| Crystal | Case | Method | Remark | Si 2p3/2 core-level shift relative to Si bonded to 2 H and 2 Cl in gas-phase SiH2Cl2 [eV] |
|---|---|---|---|---|
| bare GaAs(110) | Si atom (in ClH2Si; bonded to 2 H and Cl, and to As of the surface) of reacted SiH2Cl2 (split into ClH2Si (on As) and Cl (on Ga)), coverage 0.74 per nm² | PBEsol ΔSCF on r2SCAN+rVV10 geometries | not checked against measurements; other products may be lower | -2.48 |